Simulation summary

[r2SCAN] Sc2Ni2O7 (Fd-3m, No. 227): formation energy = -2.27 eV/atom
[rev-vdW-DF2] Sr2IrI2 (P-3m1): density = 5.54 g/cm³, states at Fermi level = 0.539 per eV per atom
[r2SCAN] ThSiSe (I4/mmm): volume = 23.7 Å³/atom
[VASP (PBEsol with hybrid band edges)] c-BN with 10^20 cm⁻³ of Be incorporated during growth at 1700 °C and anion share 1 (remark: in holes, at the solubility limit): log10 of the doping limit per cm³ = 16.17